According to r2SCAN+rVV10, Ba4As (space group No. 8) has an occupation n_5p per Ba atom of 6.0, a band center ε_5p − EF of occupied Ba states of -14.59 eV, an occupation n_4s per As atom of 1.9, a band center ε_4s − EF of occupied As states of -10.09 eV, an occupation n_4p per As atom of 5.0 and a band center ε_4p − EF of occupied As states of -2.24 eV.